At the PBE level, a (0001) film of Ag (about 7 Å thick, with Cu for the outermost Ag) shows a work function Φ of 4.5 eV.
According to r2SCAN, the (10-10) surface of Pd2Si in P-62m (16.7 Å film) has an electronic DOS in a window of about ±0.2 eV centered on the Fermi energy of 0.203 states/eV per atom.